Ru(0001)-p(2×2)-O (θ = 1/4, hcp sites), surface Ru atom (bonded to O and 9 Ru, and to Cl of the adsorbate; 1.1 Å below the adsorbate-free surface's top heavy atom; one of 2 alike) beside intact adsorbed NbCl5, coverage 0.99 per nm² | RPBE ΔSCF on r2SCAN+rVV10 geometries (remark: its lab check passed, but had no case like this) | core-level Ru 3d5/2 binding energy (from the Fermi level, calibrated to one measured line): 280.13 eV | core-level Ru 3d5/2 binding-energy shift (relative to the substrate's own line): 0.13 eV
clean RuAl(110), surface Ru atom (bonded to 6 Al and 4 Ru, and to Ru of the adsorbate; 0.1 Å above the adsorbate-free surface's top heavy atom) beside intact adsorbed RuCp2, coverage 1.00 per nm² | PBEsol ΔSCF on r2SCAN+rVV10 geometries (remark: its lab check passed, but had no case like this; partly dissociated, with a bond stretched by over 18%; its calibration, in a metal, may not carry over; at best metastable, as a reacted form is lower) | core-level Ru 3d5/2 binding energy (from the Fermi level, calibrated to one measured line): 278.58 eV